Cd4SSe2Te in P-4m2 | PET-OMAD-S (machine-learned potential) | K0: 50 GPa
Zn2AlGaP2O2 in Pc | PBEsol | K0: 98 GPa
Ni-Ta compound NiTa in P4/nmm, #129 | HSE06 | K0: 230 GPa
Ca2ZnY in P4mm | PET-OMAD-S (machine-learned potential) | K0: 29 GPa
PoTeCl2 in C2/m | PET-MAD-S 1.6+D3(BJ) (machine-learned potential) | K0: 23 GPa
Ba3CaTe4 in Cmmm | PET-OMAD-S (machine-learned potential) | K0: 32 GPa
magnesium thorium bromide (MgThBr₆) in P3̄1m, #162 | rVV10 | K0: 14 GPa
Sn₅GeSi₃C₃ in P31m, #157 | PET-OMat-S (machine-learned potential) | K0: 70 GPa
Ca-Au-Mg compound Ca₂AuMg in P4/mmm, #123 | PBEsol | K0: 39 GPa
Sr-Ni-Zn compound SrNiZn₂ in R3m, #160 | PET-OMat-S (machine-learned potential) | K0: 47 GPa
Ni5AsTe2 in I4/mmm | rVV10 | K0: 45 GPa
ScAsO₃ in R3m, #160 | SevenNet-0+D3(BJ) (machine-learned potential) | K0: 89 GPa
cesium lithium sulfide (CsLiS) in R3̄m, #166 | PET-OMAD-S (machine-learned potential) | K0: 16 GPa
Y-Zr-Al compound YZr₅Al₄ in P4/mmm, #123 | PBEsol | K0: 95 GPa
Na-Sr-Zn-Bi compound NaSrZnBi in F4̄3m, #216 | SevenNet-0 (machine-learned potential) | K0: 25 GPa
Zr8Fe3Ge in P422 | PET-OMat-S (machine-learned potential) (remark: doubtful: it relaxed to a cell whose proportions differ from the given one's by over 8%) | K0: 100 GPa